First-principles data

formula  space group  system  theory  remark  result
TiAsS4  P2/m  -  HSE06+D3(BJ)  -  computed energy gap 0.00 eV
Na2H2Te  #15  -  AM05  doubtful  directional harmonic mean hole mass ⟨1/mh*⟩⁻¹ 1.369 m_0
SbNO  #9  -  hybrid DFT (HSE06)  -  average Sb-site bond length (4 nearest neighbors) 1.928 angstrom
HfPt2  I4/mmm  -  DFT-PBEsol  without LO-TO splitting  highest phonon wavenumber at q = 0 (without LO–TO splitting) 153 1/cm
Ba2GaO3Br  #129  9 GPa  ωB97X  -  computed energy gap 8.60 eV
MoVSSe3  #156  -  r²SCAN+rVV10  -  ΔHf -0.71 eV/atom
diyttrium tricarbide (Y2C3)  #220  16 GPa  AM05  -  near-Fermi-level density of states (DOS, window half-width ≈ 0.4 eV) 0.336 states/eV per atom
Sr3Ta2ZrO9  P-3m1  -  MACE-MPA-0 (machine-learned potential)  -  lowest zone-center optical phonon frequency (negative if imaginary) -57.78 1/cm
Au2HgSnS2Te2  #42  -  PBEsol+D3(BJ)  -  near-Fermi-level density of states (DOS, window half-width ≈ 0.2 eV) 0.149 states/eV per atom
InSbF6  #12  -  DFT (r2SCAN)  -  V/N 17.7 Å³ per atom
CdAsP  #5  -  LAK  doubtful: it includes the strain energy of another functional's geometry  ΔHf -0.15 eV/atom
MgZn2Cl6  C2/m  -  r²SCAN+rVV10  -  compression modulus 27 GPa
elpasolite Cs2NaYbCl6  -  (001) biaxial strain, ε = -1.2%  hybrid DFT (HSE06)  -  effective mass of electrons 0.76 m_0
SnSc6Te10  #166  (0001) biaxial strain, ε = -1.5%  r²SCAN+D3(BJ)  -  computed energy gap 0.20 eV
Mg2Zn2Se3Te  #156  same cell size and shape as Cd2Zn2Se3Te  PBEsol0  -  computed energy gap 2.15 eV
Mn2Ga3  #164  (0001) biaxial strain, ε∥ = -3.6%, ε⊥ = 0  DFT (LDA)  -  net spin moment 0.51 μB/atom